First-principles data

| formula | functional | remark | ΔE relative to the WZ phase [meV/atom] |
|---|---|---|---|
| zinc-blende gallium nitride | DFT-HSE06 | doubtful: it includes the strain energy of another functional's geometry | 8.84 |
| NiAs-type beryllium sulfide | HSE03 | doubtful: it includes the strain energy of another functional's geometry | 543.9 |